Formula	System	Theory	Remark	Mean ΔE<sub>rxn</sub> per molecule [eV]	Adsorption reaction energy of the weakest-bound molecule in the layer (negative = exothermic) [eV]
amorphous TiO2 with 4.1 OH per nm²	full inhibitor layer of trimethoxy(propyl)silane (bound by Si(nPr)(OMe)3 + H* → SiC5H13O2* + CH4O), 1.46 nm² cell, 2.0 molecules per nm²	ωB97M-V//r²SCAN+rVV10	r2SCAN+rVV10 missed its lab check on layers' densities and losses; one patch of a glass that a learned potential made; sensitive to the site	-1.03	-0.81
bare Cu(110) slab	full inhibitor layer of aniline (bound by aniline → C6H6N* + ½ H2), lateral cell area 1.08 nm², 3.7 molecules per square nanometre	optB88-vdW//r²SCAN+rVV10	r2SCAN+rVV10 missed its lab check on layers' densities and losses	-0.99	-1.13
Cu<sub>2</sub>O(100) with a bridging OH density of 5.6 nm⁻², as a model of the native oxide on Cu	full inhibitor layer of 3-hexyne (bound by hexyne + H* → C6H11*), lateral cell area 1.43 nm², 2.8 molecules per square nanometre	rev-vdW-DF2//r²SCAN+rVV10	r2SCAN+rVV10 missed its lab check on layers' densities and losses; this layer may not form	-1.57	-1.63
bare Ru(0001) slab	full inhibitor layer of methoxytrimethylsilane (bound by SiMe3(OMe) → SiC4H11O* + ½ H2), lateral cell area 1.57 nm², 2.5 molecules per square nanometre	optB88-vdW//r²SCAN+rVV10	r2SCAN+rVV10 missed its lab check on layers' densities and losses; a molecule has in effect broken	-0.93	-0.68
amorphous MoO<sub>3</sub> surface bearing 4.1 OH groups per square nanometer, a model of the native oxide on Mo metal	full inhibitor layer of acetic acid (bound by AcOH + OH* → C2H3O2* + H2O), lateral cell area 1.46 nm², 4.1 molecules per square nanometre	ωB97M-V//r²SCAN+rVV10	r2SCAN+rVV10 missed its lab check on layers' densities and losses; one patch of a glass that a learned potential made; the full layer is unfavourable at 200 °C and 100 Pa	0.15	0.47
wurtzite CoO(0001) with 5.7 bridging OH per nm² (a model of native cobalt oxide)	full inhibitor layer of acetic acid (bound by AcOH + OH* → C2H3O2* + H2O), lateral cell area 1.40 nm², 5.7 molecules per square nanometre	HSE06-D3(BJ)//r²SCAN+rVV10	r2SCAN+rVV10 missed its lab check on layers' densities and losses	-0.99	-0.93
Cl/Si(100)-(2×1) at one Cl per dimer atom	full inhibitor layer of aniline (bound by aniline + Cl* → C6H6N* + HCl), lateral cell area 1.18 nm², 3.4 molecules per square nanometre	r²SCAN+rVV10	this method missed its lab check on layers' densities and losses; this layer may not form	0.17	-0.01
a-SiO<sub>2</sub> slab with 4.1 surface OH per nm²	full inhibitor layer of benzoic acid (bound by PhCOOH + OH* → C7H5O2* + H2O), lateral cell area 1.45 nm², 3.4 molecules per square nanometre	rev-vdW-DF2//r²SCAN+rVV10	r2SCAN+rVV10 missed its lab check on layers' densities and losses; one patch of a glass that a learned potential made; the slab has a lower form	-0.01	0.12
bare Mo(110)	full inhibitor layer of HCOOH (bound by HCOOH → CHO2* + ½ H2), 1.54 nm² cell, 7.2 molecules per nm²	rev-vdW-DF2//r²SCAN+rVV10	r2SCAN+rVV10 missed its lab check on layers' densities and losses; the full layer is bonded otherwise than a lone molecule	-2.05	-2.00
bare TiN(100) slab	full inhibitor layer of isopropanol (bound by iPrOH → C3H7O* + ½ H2), lateral cell area 1.78 nm², 5.0 molecules per square nanometre	rev-vdW-DF2//r²SCAN+rVV10	r2SCAN+rVV10 missed its lab check on layers' densities and losses; its electronic state is in doubt	-1.31	-1.13
amorphous Si3N4 with 4.3 NH2 and 4.3 NH per nm²	full inhibitor layer of CF3COOH (bound by CF3COOH + NH2* → C2O2F3* + NH3), 1.16 nm² cell, 3.4 molecules per nm²	r²SCAN+rVV10	this method missed its lab check on layers' densities and losses; one patch of a glass that a learned potential made; the slab has a lower form	-0.66	-0.42
a-Al<sub>2</sub>O<sub>3</sub> slab with 7.2 surface OH per nm²	full inhibitor layer of pyrrole (bound by pyrrole + OH* → C4H4N* + H2O), lateral cell area 1.11 nm², 2.7 molecules per square nanometre	HSE06-D3(BJ)//r²SCAN+rVV10	r2SCAN+rVV10 missed its lab check on layers' densities and losses; one patch of a glass that a learned potential made; sensitive to the site; the slab has a lower form; this layer may not form	0.04	0.07
a-Ta<sub>2</sub>O<sub>5</sub> slab with 4.7 surface OH per nm²	full inhibitor layer of butanethiol (bound by BuSH + OH* → C4H9S* + H2O), lateral cell area 1.27 nm², 3.1 molecules per square nanometre	r²SCAN+rVV10	this method missed its lab check on layers' densities and losses; one patch of a glass that a learned potential made; the full layer is unfavourable at 200 °C and 100 Pa; the slab has a lower form	-0.02	-0.07
OH-terminated a-WO<sub>3</sub> (4.1 OH/nm²) as a model for tungsten native oxide	full inhibitor layer of butanethiol (bound by BuSH + OH* → C4H9S* + H2O), lateral cell area 1.46 nm², 4.1 molecules per square nanometre	ωB97M-V//r²SCAN+rVV10	r2SCAN+rVV10 missed its lab check on layers' densities and losses; one patch of a glass that a learned potential made; the full layer is unfavourable at 200 °C and 100 Pa; this layer may not form	0.16	0.21
clean TiSi<sub>2</sub>(001) with the C54 structure	full inhibitor layer of butanal (bound by butanal → C4H7O* + H*), lateral cell area 1.57 nm², 3.8 molecules per square nanometre	RPBE//r²SCAN+rVV10	r2SCAN+rVV10 missed its lab check on layers' densities and losses; the slab has a lower form	-0.01	0.97
a-HfO<sub>2</sub> slab with 6.7 surface OH per nm²	full inhibitor layer of CF3COOH (bound by CF3COOH + OH* → C2O2F3* + H2O), lateral cell area 1.19 nm², 4.2 molecules per square nanometre	ωB97M-V//r²SCAN+rVV10	r2SCAN+rVV10 missed its lab check on layers' densities and losses; one patch of a glass that a learned potential made	-0.69	-0.19
bare Pt(111) slab	full inhibitor layer of acetylacetone (enol) (bound by Hacac → C5H7O2* + ½ H2), lateral cell area 1.67 nm², 2.4 molecules per square nanometre	RPBE//r²SCAN+rVV10	r2SCAN+rVV10 missed its lab check on layers' densities and losses; the first product reacted further	0.79	1.23
bare W(110) slab	full inhibitor layer of hexanethiol (bound by HexSH → C6H13S* + ½ H2), lateral cell area 1.48 nm², 6.1 molecules per square nanometre	RPBE//r²SCAN+rVV10	r2SCAN+rVV10 missed its lab check on layers' densities and losses	-0.88	0.48
bare NiAl(110)	full inhibitor layer of aniline (bound by aniline → C6H6N* + ½ H2), 0.92 nm² cell, 4.3 molecules per nm²	optB88-vdW//r²SCAN+rVV10	r2SCAN+rVV10 missed its lab check on layers' densities and losses	-0.75	-0.88
a-Si<sub>2</sub>N<sub>2</sub>O with NH<sub>2</sub>, OH and NH surface densities of 1.7, 3.4 and 3.4 nm⁻²	full inhibitor layer of butanethiol (bound by BuSH + NH2* → C4H9S* + NH3), lateral cell area 1.18 nm², 1.7 molecules per square nanometre	r²SCAN+rVV10	this method missed its lab check on layers' densities and losses; another form might fill its gaps; one patch of a glass that a learned potential made; the slab has a lower form; this layer may not form	-0.26	-0.22
disordered RuO<sub>2</sub> adlayer on Ru(0001) with surface OH coverage of 3.8 per nm² (model of native RuOx on Ru)	full inhibitor layer of acetylacetone (enol) (bound by Hacac + OH* → C5H7O2* + H2O), lateral cell area 1.57 nm², 2.5 molecules per square nanometre	rev-vdW-DF2//r²SCAN+rVV10	r2SCAN+rVV10 missed its lab check on layers' densities and losses; its electronic state is in doubt; one patch of a glass that a learned potential made; sensitive to the site	-0.36	0.10
hydroxylated wurtzite ZnO(0001), with 5.6 bridging OH per nm²	full inhibitor layer of (dimethylamino)trimethylsilane (bound by SiMe3(NMe2) + H* → SiC3H9* + C2H7N), 1.44 nm² cell, 2.8 molecules per nm²	ωB97M-V//r²SCAN+rVV10	r2SCAN+rVV10 missed its lab check on layers' densities and losses; this layer may not form	-1.16	-1.29